Calculated properties

SnS₂ (0001) (P-3m1)/Cu₂HgSiS₄ (010) (Pmn2₁) junction / r2SCAN+rVV10 / interfacial work of separation 0.320 J m-2 / minimum atom–atom distance between film and substrate 2.31 angstrom / dipole-induced potential shift at the interface 0.185 eV
Tm (0001) (P6₃/mmc)/SrS (100) (Fm-3m) junction / r2SCAN+rVV10 (remark: this method failed a lab check: work of separation) / interfacial work of separation 1.04 J m-2
Fm-3m LaN(100) on Pn-3m SiC2N4(110) / r2SCAN+rVV10 / interfacial work of separation 0.305 J m-2 / minimum atom–atom distance between film and substrate 2.59 angstrom / dipole-induced potential shift at the interface -2.23 eV
Sr₃Ti₂O₇ (001) (I4/mmm)/Cu₂HgSiTe₄ (001) (I-42m) junction / r2SCAN+rVV10 / interfacial work of separation 0.663 J m-2 / minimum atom–atom distance between film and substrate 1.92 angstrom / dipole-induced potential shift at the interface -2.00 eV
P4/nmm BiOI(001) on P4/nmm ThOTe(001) / r2SCAN+rVV10 / interfacial work of separation 0.336 J m-2 / minimum atom–atom distance between film and substrate 4.06 angstrom / dipole-induced potential shift at the interface -0.147 eV
BeO (11-20) (P6₃mc)/RbCl (110) (Fm-3m) junction / r2SCAN+rVV10 / interfacial work of separation 0.399 J m-2 / minimum atom–atom distance between film and substrate 2.27 angstrom / dipole-induced potential shift at the interface 1.20 eV
Fm-3m TiN(100) on P42/mnm SnO2(110) / r2SCAN+rVV10 (remark: this method failed a lab check: work of separation) / interfacial work of separation 1.84 J m-2
CaF₂ (110) (Fm-3m)/ZnSnP₂ (100) (I-42d) junction, lattice match 2 / r2SCAN+rVV10 / interfacial work of separation 0.169 J m-2 / minimum atom–atom distance between film and substrate 3.04 angstrom / dipole-induced potential shift at the interface 0.202 eV
Fm-3m PbS(111) on P-3m1 La2O2S(0001) / r2SCAN+rVV10 / interfacial work of separation 0.378 J m-2 / minimum atom–atom distance between film and substrate 3.14 angstrom / dipole-induced potential shift at the interface 0.0416 eV
Fe₂O₃ (0001) (R-3c)/Ga₂O₃ (0001) (R-3c) junction / r2SCAN+rVV10 / interfacial work of separation 2.90 J m-2 / minimum atom–atom distance between film and substrate 2.10 angstrom / dipole-induced potential shift at the interface -1.21 eV
SnO₂ (110) (P4₂/mnm)/Ga₂AsP (100) (P-4m2) [zincblende (110)] junction / r2SCAN+rVV10 / interfacial work of separation 1.47 J m-2 / minimum atom–atom distance between film and substrate 1.67 angstrom / dipole-induced potential shift at the interface 0.959 eV
ZnS (110) (F-43m)/BAsO₄ (100) (I-4) junction / r2SCAN+rVV10 / interfacial work of separation 0.311 J m-2 / minimum atom–atom distance between film and substrate 2.02 angstrom / dipole-induced potential shift at the interface -0.586 eV
Fm-3m Ir(111) on P63/mmc Ho(0001) / r2SCAN+rVV10 / interfacial work of separation 5.01 J m-2 / minimum atom–atom distance between film and substrate 2.55 angstrom / contact potential difference Φ(Ir) − Φ(Ho) 2.26 eV
ZnS (110) (F-43m)/BaSrTi₂O₆ (100) (I4mm) [perovskite (110)] junction / r2SCAN+rVV10 / interfacial work of separation 0.983 J m-2 / minimum atom–atom distance between film and substrate 2.02 angstrom / dipole-induced potential shift at the interface 1.83 eV
NaCl (100) (Fm-3m)/Nd₂S₃ (100) (Pnma) junction / r2SCAN+rVV10 / interfacial work of separation 0.370 J m-2 / minimum atom–atom distance between film and substrate 2.75 angstrom / dipole-induced potential shift at the interface -0.767 eV
Fm-3m PbTe(110) on Ibam Ba2ZnAs2(010) / r2SCAN+rVV10 / interfacial work of separation 0.626 J m-2 / minimum atom–atom distance between film and substrate 2.78 angstrom / dipole-induced potential shift at the interface 1.43 eV